First-principles data

Formula & Symmetry & Method & Result \\
\hline
Na$_{3}$Np$_{3}$PuS$_{8}$ & R$\bar{3}$m, #166 & r²SCAN & Np 6d partial density of states at the Fermi level per eV per Np atom 0.10; Np 5f partial density of states at the Fermi level per eV per Np atom 0.85; Pu 6d partial density of states at the Fermi level per eV per Pu atom 0.046; Pu 5f partial density of states at the Fermi level per eV per Pu atom 2.91; S 3p partial density of states at the Fermi level per eV per S atom 0.13 \\
Pu$_{3}$Br$_{7}$Cl & P3m1, #156 & r²SCAN+rVV10 & Pu 6d partial density of states at the Fermi level per eV per Pu atom 0.050; Pu 5f partial density of states at the Fermi level per eV per Pu atom 2.67; Br 4p partial density of states at the Fermi level per eV per Br atom 0.030; Cl 3p partial density of states at the Fermi level per eV per Cl atom 0.039 \\